DFT results

ZrSi2-type HfGe$_2$ / r2SCAN / total magnetic moment per atom: 0.00 μB per atom